1. ZrTiS4 (space group P2/m), +1.5% biaxial strain in the (100) plane: optB88-vdW strain energy per atom 4.849 meV/atom, mean in-plane stress σ∥ (positive = tensile) 2.355 GPa